Computed values

Within GGA-PBE, the (110) surface plane of zinc-blende cadmium telluride (11.6 Å thick) is found to have a calculated band gap E_g of 1.4 eV. In the lab, bulk CdTe (F-43m) shows a band gap of 1.45 eV (bulk).

The (001) surface of diamond-cubic Ge (space group Fd-3m) (17.3 Å film, hydrogen-capped) was studied in GGA-PBEsol, where its calculated band gap E_g equals 0.4 eV.